We ran ωB97M-V/SMD//B3LYP-D4 with no outer waters on aqueous [Cd(C6H4O2)(OH)(H2O)]⁻ (roughly tetrahedral, singlet, ligand bound by 2 phenolic O; ligand, in any protonation state: catecholate) and found that its lowest Wiberg bond order from Cd to the ligand's phenolic O is 0.15, its highest Wiberg bond order from Cd to the ligand's phenolic O is 0.20, its Wiberg bond order from Cd to hydroxide is 0.32 and its Wiberg bond order from Cd to water is 0.04.